Computed values

Calculations on hexagonal Na3Ba3As2Bi in P-62m, hexagonal (at 3 GPa) with BEEF-vdW yield a volume of 30 Å³ per atom.
With r2SCAN+D3(BJ), we obtain for trigonal Zr4SnS7Se3 in P3m1, trigonal a hole mass (harmonic mean over directions) of 0.349 m_e.
Calculations on orthorhombic Ni3Co3Ga2 in Pmmm, orthorhombic (+3.6% biaxial strain in the (001) plane, other dimensions held) with TASK yield a density of states within about 0.2 eV of the Fermi level of 0.908 states/eV per atom, a spin polarisation near the Fermi level of -59.47 % and a largest spin moment on one atom of 1.911 μB.
Calculations on monoclinic KNaMnCl6 in C2, monoclinic (spins up-up-down) with HSE06 yield a magnetic moment of 0.1 μB per atom.